Compound  Symmetry  System  Functional  Remark  Result
pristine Cu2O(111)  -  Cl atom (bonded to Cu of the surface) of reacted SiHCl3 (split into Cl2HSi (on Cu and O) and Cl (on Cu)), surface coverage 0.81 nm⁻²  PBEsol ΔSCF on r2SCAN+rVV10 geometries  not checked against measurements; another termination may be more stable; the surface is metastable, as it has a lower form; includes a rearrangement of the slab; other products may be lower  Cl 2p3/2 binding energy shift relative to Cl bonded to Si in gas-phase SiHCl3 -3.37 eV
H in place of one Si atom 4.2 Å below the Si-terminated TaSi2(10-12) surface  -  H sits at the side of the vacancy, whose formation is included  rev-vdW-DF2  this method missed its lab check on pure metals  substitution energy of H for Si, H from gaseous ½ H2, Si returned to solid Si 2.37 eV
NbSi2  P6222  O trapped at a vacancy of Nb, O coordinated by 3 Si, vacancy formation energy included, O from H2O releasing H2, removed Nb referenced to elemental Nb  r²SCAN  not checked against measurements  heat of solution without zero-point correction 4.47 eV; ZPE-corrected solution energy 4.25 eV
heavily doped InGaZnO4 (R3m) in which 1.4×10²¹ germanium atoms per cm³ replace 11.1% of the zinc atoms  -  non-SOC calculation, crystal with distinct Ga and Zn layers, ordered array of charge-neutral dopants, local symmetry C_s, undoped lattice constants from r2SCAN  HSE06 on r2SCAN geometries  this method missed its lab check  E_F − E_VBM 4.716 eV; absorption-edge blueshift 1.728 eV; electron optical effective mass 0.568 m_e; ħω_p 2.57 eV